When a C atom (in C12H15HfS; bonded to 3 C and Hf; one of 2 alike) of the adsorbed product of the step O-Hf(MeCp)2(OMe)* + H2S → O-Hf(MeCp)2(SH)* + MeOH (earlier: Hf(MeCp)2Me(OMe) binds at O-H and loses Me as CH4) on SiO2(101) (α-cristobalite, single SiOH: 4.9 nm⁻²) (0.61 nm⁻² coverage) is calculated with PBEsol ΔSCF on r2SCAN+rVV10 geometries (remark: not checked against measurements; the product may have lower forms), the core-level C 1s binding-energy shift (relative to C bonded to 3 C and Hf in gaseous Hf(MeCp)2Me(OMe)) is 0.29 eV. When Zn on a lattice site (Zn_{Si}) in Si (charge 0, spin 1, about C3v symmetry, nucleus: Si with 4 Si at 2.35 to 2.36 Å, 6.01 Å from the atom with the most spin, mean of 3 alike) is calculated with DD-PBE0 on HSE06 geometries (remark: the ground state is unsure; sensitive to the k-mesh; the isotropic part lacks core polarization), the isotropic ²⁹Si hyperfine parameter A_iso is -3.28 MHz and the ²⁹Si anisotropic HFCC A_aniso (A∥ = A_iso + 2A_aniso) is -1.62 MHz. We ran r2SCAN-D4//ωB97X-D3(BJ) on the gas-phase dissociative ionization e⁻ + Zr(NHMe)4 → Zr(NHMe)3 + NHMe⁺ (rearranged) + 2 e⁻ (remark: not checked against measurements) and found that its thermochemical onset at 0 K is 9.85 eV. We ran r2SCAN + a Boltzmann size-effect model on Ni5Al3 intermetallic (space group No. 65) ((010) surface on top, [001] current flow, single-crystal, purely diffuse surfaces, a the shorter of the a and b axes) (remark: not checked against measurements; its bulk resistivity comes from a calculation that missed its lab check) and found that its line resistivity at 295 K (5 nm CD, aspect ratio 1) is 29.3 μΩ cm, its line resistivity at 295 K (10 nm CD, aspect ratio 1) is 20.4 μΩ cm and its line resistivity at 295 K (20 nm CD, aspect ratio 1) is 15.6 μΩ cm.